Calculated properties

## monoclinic hafnium dioxide, H_i-Sc_Hf associate, charge -1, spin 1/2, about C1 symmetry, nucleus: Hf with 7 O at 2.09 to 2.24 Å and 1 H at 2.35 Å, with the most spin
HSE results
remark: this charge is never the stable one
net spin within the atom's Voronoi cell: 0.191 electrons
net s-electron spin within the atom's projector augmented-wave sphere: 0.001 electrons
spin-up minus spin-down p occupation in the atom's PAW sphere: 0.002 electrons
Nd↑ − Nd↓ in the atom's PAW sphere: 0.183 electrons

## 4H-carborundum (space group #186), O_i-S_C associate, 4H polytype, charge +1, spin 1/2, on the quasi-cubic site of C, about C1 symmetry, nucleus: Si with 4 C at 1.80 to 1.89 Å, 1.8 Å from the atom with the most spin
HSE results
remark: this charge is never the stable one
net spin within the atom's Voronoi cell: 0.020 electrons
net s-electron spin within the atom's projector augmented-wave sphere: -0.003 electrons
spin-up minus spin-down p occupation in the atom's PAW sphere: -0.005 electrons
Nd↑ − Nd↓ in the atom's PAW sphere: 0.016 electrons